First-principles data

Within DFT-r2SCAN, the silver copper vanadium oxide AgCu3V4O12 [Im-3, cubic] (remark: has imaginary modes; without LO-TO splitting) is found to have a top optical phonon of 577 cm-1. Within r²SCAN and HSE06, the copper titanium fluoride Cu2TiF8 [C2/m, monoclinic] is found to have an electronic permittivity of 2.57, an ionic permittivity of 5.69, a refractive index of 1.60, a birefringence of 0.081, a reflectance below the gap of 0.053 and an electronic polarisability of 10.6 Å³ per formula unit. Within DFT-r2SCAN, IrAsS [Pca21, orthorhombic] (at 300 kelvin) is found to have a lattice thermal conductivity within one 100 nm grain (a) of 14 W/(m K), a lattice thermal conductivity within one 100 nm grain (b) of 12 W/(m K) and a lattice thermal conductivity within one 100 nm grain (c) of 14 W/(m K). Within DFT-r2SCAN, the La 3d XPS peak of lanthanum palladium silicide LaPd2Si2 [I4/mmm, tetragonal] (reference: fcc lanthanum, in space group 225) is found to have a binding energy shift of 0.29 eV, an initial state part of the shift of -0.61 eV and a screening part of the shift of 0.90 eV. Electron carriers in SrBa3Ge2O8 [P-3m1, trigonal] was studied in HSE06 + spin-orbit coupling, where its Seebeck coefficient at 600 K (doping 1e+18 per cm³) equals -462 μV/K, its Seebeck coefficient at 600 K (doping 1e+19 per cm³) equals -268 μV/K and its Seebeck coefficient at 600 K (doping 1e+20 per cm³) equals -103 μV/K. Within DFT-r2SCAN, AuCr2Se4 [Fd-3m] is found to have a states at Fermi level with spin-orbit coupling of 0.38 per eV per atom. Within r²SCAN+U, BaMoB2O6 [P-1, triclinic] is found to have a vibrational free energy (50 K) of 93 meV/atom, a vibrational free energy (100 K) of 91 meV/atom, a vibrational free energy (200 K) of 81 meV/atom, a vibrational free energy (298 K) of 65 meV/atom, a vibrational free energy (600 K) of -15 meV/atom and a vibrational free energy (1000 K) of -172 meV/atom. stillwellite-type PrGeBO5 [P31, trigonal] was studied in DFT-r2SCAN, where its strongest infrared line equals 724 cm-1, its strongest infrared line's intensity equals 905 km/mol, its total infrared intensity equals 6461 km/mol and its highest polar longitudinal frequency equals 1110 cm-1.